Computed values

Formula, Symmetry, Method, Result
Li4TiOsO6, C2, r²SCAN, average Bader volume of Li 2.9 Å^3; average Bader volume of Ti 6.9 Å^3; average Bader volume of Os 11.4 Å^3; average Bader volume of O 12.8 Å^3
MoPt2Ge2Si, Pmc21, r²SCAN, average Bader volume of Mo 14.8 Å^3; average Bader volume of Pt 19.1 Å^3; average Bader volume of Ge 13.9 Å^3; average Bader volume of Si 12.4 Å^3
Fr2KAt3, P-3m1, r2SCAN+rVV10, average Bader volume of Fr 48.2 Å^3; average Bader volume of K 24.4 Å^3; average Bader volume of At 70.0 Å^3
Ti2IrPdCu2Ga2, P-4m2, r²SCAN, average Bader volume of Ti 9.6 Å^3; average Bader volume of Ir 21.6 Å^3; average Bader volume of Pd 19.0 Å^3; average Bader volume of Cu 13.2 Å^3; average Bader volume of Ga 13.2 Å^3
Zn5Al2, P4/mbm, r²SCAN, average Bader volume of Zn 17.4 Å^3; average Bader volume of Al 12.0 Å^3
LaNi2Zn3, P6/mmm, r²SCAN, average Bader volume of La 21.6 Å^3; average Bader volume of Ni 14.8 Å^3; average Bader volume of Zn 15.2 Å^3
Ti8PtAu3, P4/mmm, r²SCAN, average Bader volume of Ti 12.9 Å^3; average Bader volume of Pt 22.8 Å^3; average Bader volume of Au 23.6 Å^3
La3CoIn, C2/m, r²SCAN, average Bader volume of La 28.5 Å^3; average Bader volume of Co 24.9 Å^3; average Bader volume of In 40.2 Å^3
HfTi3Zn8, P3m1, r²SCAN, average Bader volume of Hf 16.3 Å^3; average Bader volume of Ti 12.9 Å^3; average Bader volume of Zn 15.8 Å^3
YRhPt4, Cmmm, r²SCAN, average Bader volume of Y 14.9 Å^3; average Bader volume of Pt 18.7 Å^3; average Bader volume of Rh 16.5 Å^3
CsRb2OCl, Amm2, r2SCAN+rVV10, average Bader volume of Cs 38.1 Å^3; average Bader volume of Rb 28.9 Å^3; average Bader volume of O 21.0 Å^3; average Bader volume of Cl 39.9 Å^3
GaF2, C2/c, r²SCAN, average Bader volume of Ga 13.7 Å^3; average Bader volume of F 13.2 Å^3